| Compound | Space group | Functional | Threshold energy for direct absorption of 1 per micrometer [eV] | Theoretical blueshift of the absorption onset from the bandgap [eV] | Threshold energy for direct absorption of 10 per micrometer [eV] | Coefficient of direct absorption for 589 nm light [per μm] | Ideal solar cell efficiency η (thickness L = 0.5 μm, direct absorption) [%] |
|---|---|---|---|---|---|---|---|
| Rb4CoSi2O7 | P-1, #2 | r2SCAN+U shifted to the HSE06 gap | 4.85 | 1.15 | 5.01 | 0.00 | 0.0 |